Simulation summary

We ran hybrid DFT (HSE06) on Ba2FeMnO12Sr2Ta2 (C2/m) and found that its calculated minimum direct band gap is 2.97 eV.
We ran DFT (r2SCAN) on Mg3NSb (P63/mmc) and found that its formation energy per atom is -0.6 eV per atom.